Computed values

Within DFT-r2SCAN, LuPtIn [F-43m] is found to have a ΔHf of -0.97 eV per atom.